First-principles data

When a substitutional Cd impurity at the Hf site in m-hafnium oxide (spin magnetic moments of 0 and 1 μB in charge states 0 and -1, respectively) is calculated with HISS (remark: a lower electronic state was found; one charge is never the lowest (negative U); one vibration describes it poorly; the host also self-traps holes; from an extrapolated curve; such barriers missed their lab check, and real ones can be far lower), the Marcus barrier height for hole trapping at the defect with charge -1 is 0.23 eV.